Computed values

PBEsol predicts that Cu2NiCo2 in R-3m has an average volume per atom of 11 Å3/atom.
PBEsol predicts that Al2InSc4N7 in R-3m (at 3 GPa) has an average volume per atom of 10 Å3/atom.
r2SCAN gives Hf2N2Se in P63/mmc (-0.8% biaxial strain in the (0001) plane) an orientationally averaged effective hole mass (harmonic average) of 0.410 m0, an E_strain of 2.365 meV atom⁻¹ and a mean in-plane normal stress in the tension-positive convention of -3.101 GPa.
LDA gives β-Zr a density of electronic states g(E) within roughly 0.2 eV on either side of the Fermi level of 1.837 states/eV per atom and a mean carrier speed at the Fermi energy of 4.029 10⁵ m/s.